DFT results

formula, symmetry, system, method, remark, result
FeAl6Ge2, P31m, -, HISS, doubtful, D(E) averaged from about 0.4 eV below to about 0.4 eV above EF 0.205 states/eV per atom
orthorhombic MnSbSe2Br, "Pnma, orthorhombic", "(001) facet, t_film = 12.7 Å", r²SCAN, not the ground state, calculated bandgap 0.62 eV
tetragonal RuIr2NiAl4, "P4mm, tetragonal", "neutral ruthenium antisite on the iridium site (RuIr) (14-fold site), calculated in a cell of 32 atoms", DFT-LDA, -, D(E) averaged from about 0.4 eV below to about 0.4 eV above EF 0.272 states/eV per atom
tetragonal Ti3NbCo4, "P4/mmm, tetragonal", -, PET-OMat-S (machine-learned potential), -, mean atomic volume 13.4 Å^3/atom
orthorhombic CsYZnTe3, "Cmcm, orthorhombic", "tellurium-site arsenic (AsTe) (6-fold site), 1 of 18 replaced", HSE, -, substitution energy 2.24 eV
Rh4InSe8, I-4m2, "Cl substituting for Se (4-fold site), 1 in 16", r²SCAN, -, substitution energy -0.70 eV
double perovskite Ba2YOsO6, -, "(110) facet, t_film = 11.8 Å", r²SCAN, not the ground state, magnetic moment per atom 0.28 μB/atom
monoclinic Zr2TiTe6, "C2/m, monoclinic", -, HSE06+D3(BJ), doubtful: it includes the strain energy of another functional's geometry, ΔHf -0.94 eV atom⁻¹
NiAs-type AlP, -, "(11-20) facet, t_film = 7.2 Å", r²SCAN, -, EA 5.88 eV
monoclinic ordered SnSe0.25Te0.75, "P2/c, monoclinic", "neutral tin antisite on the selenium site (SnSe), relative to the pure elements, supercell of 32 atoms", HSE, doubtful: it includes the strain energy of another functional's geometry, ΔEf 1.48 eV
ScAlO3 perovskite, -, "scandium-site tin (SnSc), 1 of 8 replaced", HSE, -, calculated max. energy gap near EF 3.274 eV; calculated energy of the lowest unoccupied state relative to the highest occupied state 1.180 eV; total magnetization of the cell 1 μ_B; highest spin moment of any atom 0.233 μ_B
ZrAuIn, P-62m, -, r²SCAN, -, lattice parameter a 7.199 Å; lattice parameter c 4.141 Å; D_calc 10.80 g cm⁻³; mean nearest-neighbor separation 2.800 Å; shortest nearest-neighbor distance 2.709 Å
monoclinic Pd5Sn2, "C2/c, monoclinic", "tin-site indium (InSn), 1 of 8 replaced", MACE-MPA-0 (machine-learned potential), -, substitution energy 0.12 eV
trigonal CsRbPtC2, "P3m1, trigonal", "neutral cesium vacancy defect (VCs), calculated in a cell of 30 atoms", r²SCAN, -, "avg. 1NN radial relaxation around the defect (+ outward, − inward) 0.066 Å; largest host-atom relaxation distance 0.425 Å"
monoclinic Ag2Pd3Sn, "C2/m, monoclinic", "(010) facet, t_film = 6.2 Å", PET-OMAD-S (machine-learned potential), -, surface energy per unit area 1.29 J/m2
orthorhombic TiNb5, "Cmmm, orthorhombic", "(100) facet, t_film = 4.6 Å", r²SCAN, -, WF 4.44 eV
tetragonal ordered Mg0.2Zn0.8Se, "I-4, tetragonal", "(100) facet, t_film = 18.0 Å", DFT-LDA, -, IP 5.75 eV
rhombohedral CaPdCuGa, "R3m, rhombohedral", "(11-20) facet, t_film = 4.3 Å", GGA-PBEsol, -, surface energy per unit area 1.10 J/m2
tetragonal MgZrZn2, "P4/mmm, tetragonal", "(110) facet, t_film = 10.9 Å", HSE, doubtful: it includes the strain energy of another functional's geometry, surface energy per unit area 1.30 J/m2
tetragonal Co2PtAl3, "P4/mmm, tetragonal", -, HSE, doubtful: it includes the strain energy of another functional's geometry, ΔHf -0.65 eV atom⁻¹
cubic Cr12Pd3Rh, "Fm-3, cubic", -, r²SCAN, -, mean atomic volume 12.3 Å^3/atom
antifluorite Mg2Si, -, "magnesium-site germanium (GeMg), 1 of 16 replaced", LDA (VWN), -, calculated energy of the lowest unoccupied state relative to the highest occupied state 0.000 eV
tetragonal ordered InP0.25As0.5Sb0.25, "I-42m, tetragonal", "indium-site tin (SnIn), 1 of 16 replaced", r²SCAN, -, calculated energy of the lowest unoccupied state relative to the highest occupied state 0.000 eV
trigonal Ag2Cu7, "P-31m, trigonal", "neutral silver vacancy defect (VAg), 27-atom cell, Ag-rich growth conditions", HSE, doubtful: it includes the strain energy of another functional's geometry, ΔEf 0.11 eV